Computed values

Formula, Symmetry, Functional, Volume [Å³ per atom]
YAlO2S, P4mm, LDA, 14
Ta4V2N3, C2/m, PBEsol, 12